DFT results

rev-vdW-DF2 gives the reaction Si2H6* → SiH3SiH2* + H* on Si-terminated TaSi2(10-12) precovered with 15.7 F per nm² (1.53 nm² cell) (remark: the layer has a lower arrangement that the search missed; the surface itself rearranges; counts from the reactant's rearranged layer; the search may have missed a lower arrangement of the layer; may include a further rebuilding of the surface) a silicon-hydrogen distance in the activated complex (bond being broken) of 2.11 Å, an imaginary frequency of the transition state (magnitude, rigid slab) of 627 cm-1, a total net Bader charge of the adsorbed species in the TS geometry of -0.15 e and a ΔZPE‡ (forward) of -0.05 eV. optB88-vdW//rev-vdW-DF2 predicts that the reaction Ir(cod)(Cp)* → Ir(cyclo[CCHCHCHCH])(cod)* + H* on Ir(211) precovered with 1.6 (Cp) per nm² (1.82 nm² cell, cod: 1,5-cyclooctadiene) (remark: the same calculation in rev-vdW-DF2 missed its lab check on clean surfaces' barriers; an adsorbate's ring lies on the surface, and has nearly left its metal; the barrier may be far too high, as the path may not begin at the reactant's lowest pose) has an intrinsic activation energy of the surface step, from the adsorbed reactant of 1.02 eV. r²SCAN gives a tantalum-on-gallium substitution in monoclinic gallium oxide (gallium site having 6 oxygen neighbours, mean distance 2.00 Å, excess of spin-up over spin-down worth 0 μB at charge +2 and 1 μB at charge +1) (remark: one charge would lose its carrier to a band; the host also self-traps holes; such barriers missed their lab check, and real ones can be far lower) a classical h⁺ capture barrier (CCD curve crossing, q_initial = +1) of 1.15 eV. r2SCAN+rVV10//rev-vdW-DF2 predicts that the reaction SiH₃Cl* → SiH₂Cl* + H* on Si-terminated NiSi₂(111) precovered with 7.8 CO per nm² (lateral cell area: 1.15 nm²) (remark: the same calculation in rev-vdW-DF2 missed its lab check on clean surfaces' barriers; the layer has a lower arrangement that the search missed; the surface itself rearranges; counts from the reactant's rearranged layer; the layer is metastable) has a transition-state energy referenced to the vapor-phase reactant of 0.60 eV and a ΔEa,app (covered − clean), with gas-phase reference states of 0.33 eV. TASK on r2SCAN geometries gives rutile GeO₂ (P42/mnm) doped with W on 2.08% of the Ge sites (7.5×10²⁰ cm⁻³) (neutral dopants repeated periodically, r2SCAN lattice constants of the undoped host, site symmetry mmm (D2h), SOC neglected) (remark: the same calculation in HSE06 missed its lab check; another form is close in energy, and other methods may prefer it; other states lie between the host-like edges) a computed bandgap shift upon doping, measured between the host-like band edges of 0.099 eV. LAK on r2SCAN geometries gives an In atom (bonded to 6 O; 2.75 Å from the defect) at interstitial H (charge +1; as a hydroxyl; nearest metals In at 2.5 Å, In at 2.7 Å, Ga at 2.7 Å, In at 2.7 Å and In at 2.9 Å) in amorphous In-Ga-O with In:Ga = 2:1 (remark: such values missed their lab check, which had only other elements; a learned potential made the glass) a nuclear quadrupole interaction constant C_Q(¹¹⁵In) of 141 MHz. r2SCAN on r2SCAN+rVV10 geometries gives a surface Hf atom (bonded to 4 O, and to O and F of the adsorbate; 0.8 Å below the adsorbate-free surface's top heavy atom) beside intact adsorbed hexafluoroacetylacetone (enol) on clean monoclinic HfO₂(001) surface (adsorbed at an areal density of 0.95/nm²) (remark: the surface is metastable, as it has a lower form; at best metastable, as a reacted form is lower; a bond of the surface opens) a ground-state Bader charge of Hf of 2.59 e and a q_Bader(Hf) with the core hole (hole charge included) of 2.74 e. rev-vdW-DF2 gives atomic Cl adsorbed on Si-terminated tetragonal MoSi2(112) precovered with 1.8 C6H6 per nm² (1.65 nm² cell) (remark: an adsorbed state may be short-lived) a d_min(Cl–Si), adsorbate Cl to surface Si of 2.15 Å. r2SCAN+rVV10 gives an MFM capacitor at 0 V (ferroelectric: Pca21 Hf₀.₅Zr₀.₅O₂ (111), both electrodes: Rh (111)) (6 cation planes thick, ordered alloy, fcc Rh strained to fit the film, abrupt single-domain model, polarization counted from cubic fluorite, with 1/2 O added for each outermost cation at its top interface, polarized away from the top interface) (remark: the same calculation in HSE06 missed its lab check) a conduction-band offset from the electrode Fermi level (P away from the interface) of 2.65 eV, a Φn (P pointing toward the interface) of 2.22 eV, a hole barrier height for polarization directed away from the interface of 1.91 eV and a Schottky barrier for holes ΦBp (P toward the contact) of 2.34 eV. r²SCAN predicts that V_N near the SiO₂/Al₀.₂₅Ga₀.₇₅N interface on the polar faces of Al₀.₂₅Ga₀.₇₅N (3.9 Å into the Al0.25Ga0.75N from interface 1, the metal face, (0001), of Al0.25Ga0.75N against SiO2, at a site bonded to 2 Al + 2 Ga) (remark: one site in one model; includes a wider rearrangement of the stack; not converged with the cell's size; an unsure charge correction; the same calculation in HSE06 missed its lab check) has an energy of the +3/+1 transition level relative to the valence-band edge of Al₀.₂₅Ga₀.₇₅N of 0.07 eV. PBEsol on HSE06 geometries gives a lanthanum-on-zirconium substitution neighboring a hydrogen interstitial in monoclinic zirconia (charge -1, spin 1/2, about C1 symmetry, nucleus: H with 1 O at 0.98 Å and 2 Zr at 2.37 to 2.49 Å, part of the defect, 2.37 Å from the atom with the most spin) (remark: this charge is never the stable one) an isotropic ¹H HFCC a_iso of 19.3 MHz, a ¹H dipolar hyperfine coupling T (A∥ = a_iso + 2T) of 2.12 MHz and an atomic spin population (Voronoi partitioning) of 0.017 electrons. LDA gives a bilayer of SnSSe (Se-Sn-S from the bottom) on SnS2 in AbC BaC stacking (sites lettered from the bottom, anions in capitals, strained to a common lattice) (remark: not checked against measurements) a ΔE vs. AbC AcB stacking of 4.51 meV per unit cell, a distance from the top atomic plane of the lower layer to the bottom atomic plane of the upper layer of 2.839 Å, a ΔV (top vacuum − bottom vacuum) of -214.3 mV, an interlayer shear mode of rigid layers of 20.7 cm-1 and an interlayer breathing mode of rigid layers of 33.6 cm-1. r²SCAN gives a molybdenum-on-silicon substitution in orthorhombic titanium disilicide in Cmcm (most stable of the symmetry-inequivalent sites) a net Bader charge of molybdenum of -0.12 e, an atomic magnetic moment of molybdenum of 0 μ_B, a trace of the relaxation volume tensor of 6.7 Å3, a closest Mo-Si contact of 2.57 Å and a closest Mo-Ti contact of 2.64 Å. DD-PBE0 on HSE06 geometries gives Pt on Ga's site in zinc-blende GaAs in F-43m (charge 0, spin 3/2, about Td symmetry) (remark: the ground state is unsure) a net spin magnetization summed over all As sites of 1.60 electrons, a net spin magnetization summed over all Ga sites of 0.50 electrons and a net spin magnetization summed over all Pt sites of 0.90 electrons. r2SCAN ΔSCF gives a carbon-on-phosphorus substitution neighboring a selenium-on-phosphorus substitution in indium phosphide (charge 0, atom: Se with 4 In at 2.71 to 2.80 Å, part of the defect) (remark: such values missed their lab check, which had only other elements; one k-point can split like atoms by about 0.3 eV) a Se 3d XPS chemical shift vs. Se on the P site (q = +1) of -0.32 eV, an initial-state term of ΔEB(Se 3d) (reference: Se on the P site, defect charge +1) of -0.31 eV and a final-state contribution to the Se 3d core-level shift relative to Se on the P site in charge state +1 of -0.01 eV. r²SCAN predicts that interstitial Mg in Zn4SeS3 in P-43m (an ordered alloy) (remark: the guest may have taken a host atom's site) has a Mg–S nearest-neighbour bond length for charge 0 of 2.41 Å.